First-principles data

formula & case & functional & remark & surface density of contacts between the film's N and the electrode's Nb [per nm²] & length of the shortest contact between nitrogen in the film and niobium in the electrode [Å] & average contact length d_avg from nitrogen in the film to niobium in the electrode [Å] & surface density of contacts between the film's Al and the electrode's Nb [per nm²] & length of the shortest contact between aluminum in the film and niobium in the electrode [Å] & average contact length d_avg from aluminum in the film to niobium in the electrode [Å] \\
\hline
short-circuited Nb(111)/wurtzite Al0.67Sc0.33N(0001)/Nb(111) capacitor & 8 cation planes thick, ordered alloy with zigzag chains of the rarer cation, bcc Nb strained to fit the film, abrupt single-domain model, at the interface that the polarization points toward & r²SCAN+rVV10 & not checked against measurements; the electrode is strained by up to 5.3% & 3.6 & 2.18 & 2.50 & 18.1 & 2.68 & 3.03 \\